We ran DFT-r2SCAN on an O atom (bonded to 2 In and 2 Ga; to 1 In and 2 Ga without the defect; 3.00 Å from the defect) at an O vacancy with one H 2.1 Å away (charge -1; as H on metal; the missing O was bonded to 2 In and 1 Ga; the metals nearest to the vacant site are Ga at 1.6 Å, In at 2.0 Å, In at 2.2 Å, In at 3.7 Å and Ga at 3.7 Å) in amorphous oxide of In and Ga in the atomic ratio 1:1 (remark: such values missed their lab check; a learned potential made the glass; it may ionize in a larger cell; metals trap two of the electrons, and in HSE06 such forms are almost never as stable as charge +1) and found that its C_Q(¹⁷O) is 3.54 MHz and its EFG tensor asymmetry is 0.45.
When an O atom (bonded to 1 In, 1 Ga and 1 Zn; 2.68 Å from the defect) at an O vacancy with one H 2.4 Å away (charge -1; as H on metal; the missing O was bonded to 3 In and 1 Ga; the metals nearest to the vacant site are Ga at 1.4 Å, In at 1.9 Å, In at 2.1 Å, In at 2.5 Å and Ga at 3.4 Å) in amorphous InGaZnO4 is calculated with LAK on r2SCAN geometries (remark: such values missed their lab check; a learned potential made the glass; it may ionize in a larger cell; metals trap two of the electrons, and in HSE06 such forms are almost never as stable as charge +1; the sign means little, as η is near 1), the C_Q(¹⁷O) is 4.93 MHz.
When an O atom (bonded to 2 In and 2 Zn at 1.93 to 2.16 Å) in amorphous oxide of In and Zn in the atomic ratio 5:1 (quenched, defect-free, sample ID 7) is calculated with LAK on r2SCAN geometries (remark: such values missed their lab check; a learned potential made the glass), the C_Q(¹⁷O) is 0.95 MHz.
When an O atom (bonded to 2 Ga and 1 Zn at 1.83 to 1.94 Å) in amorphous Ga-Zn oxide (Ga:Zn = 1:1) (defect-free, quenched sample 8) is calculated with r2SCAN with semicore states (remark: such values missed their lab check; a learned potential made the glass), the C_Q(¹⁷O) is 5.26 MHz.